DFT results

compound  space group  system  lab value  functional  result
HfZrSi2O8  I-4m2  12 GPa  -  MACE-MPA-0 (machine-learned potential)  min. optical phonon freq. at Γ (imag. as negative) 107.0 cm^-1
Ga4Sb3Bi  P-4m2  -  -  PBE  min. optical phonon freq. at Γ (imag. as negative) 34.28 cm^-1
Hf3V2N5  Immm  -  -  MACE-MPA-0 (machine-learned potential)  min. optical phonon freq. at Γ (imag. as negative) 83.79 cm^-1
SrHgPBr  Pmm2  +2% uniaxial strain along [001], other dimensions held  -  PET-OMAD-S+D3(BJ) (machine-learned potential)  min. optical phonon freq. at Γ (imag. as negative) 52.52 cm^-1
YZrCl2  -  atomically thin sheet, under an in-plane biaxial strain of +3.6%  -  r2SCAN  min. optical phonon freq. at Γ (imag. as negative) 78.02 cm^-1
LiTi3S6  P-3m1  -  -  PBE+D3(BJ)  min. optical phonon freq. at Γ (imag. as negative) 39.05 cm^-1
Sn3SeTe2  P-3m1  -2.25% biaxial strain in the (0001) plane  -  PET-OMAD-S (machine-learned potential)  min. optical phonon freq. at Γ (imag. as negative) 24.19 cm^-1
TlGaPAs  Pmm2  uniaxial [001] strain of +1%  -  PBEsol  min. optical phonon freq. at Γ (imag. as negative) 48.41 cm^-1
1T-palladium ditelluride  -  4 GPa  -  r2SCAN  min. optical phonon freq. at Γ (imag. as negative) 77.01 cm^-1
NbNiAl2  I-4m2  +3% biaxial strain parallel to (001), zero out-of-plane strain  -  MACE-MPA-0 (machine-learned potential)  min. optical phonon freq. at Γ (imag. as negative) 95.63 cm^-1
HgCdSnSe2S2  C2  -  -  PET-OMAD-S (machine-learned potential)  min. optical phonon freq. at Γ (imag. as negative) 40.71 cm^-1
magnesium sulfide  P6_3mc  ε_biax = +1% in the (0001) plane  unstrained MgS (Fm-3m): refractive index = 2.268 (at 589 nm, 298 K); unstrained MgS (rock salt, Fm-3m): electronic permittivity = 5.1  PBEsol  min. optical phonon freq. at Γ (imag. as negative) 35.06 cm^-1; ⟨ε∞⟩ 4.144; orientationally averaged refractive index in the long-wavelength limit 2.036; birefringence Δn (ne − no) 0.004